Computed values

[HISS] substitutional carbon (C_O) with additional hydrogen near the a-Al2O3/a-InGa3Zn2O8 heterointerface, a-InGa3Zn2O8 side of interface 1, d = 5.9 Å (remark: one site in one model; a metastable level in HSE06; the passivant doesn't stay bonded at the defect; includes a wider rearrangement of the stack; the same calculation in HSE06 missed its lab check): (+4/+3) charge transition level above the a-InGa3Zn2O8 VBM = 1.69 eV